DFT results

With B3LYP-D4/C-PCM with no outer waters, we obtain for [MoOCl2(OH)(H2O)2] in aqueous solution (distorted octahedral, doublet) a shortest bond length from Mo to Cl of 2.358 Å, a longest bond length from Mo to Cl of 2.420 Å, a bond length from Mo to oxo of 1.672 Å, a bond length from Mo to hydroxide of 1.931 Å, a shortest bond length from Mo to water of 2.172 Å and a longest bond length from Mo to water of 2.379 Å.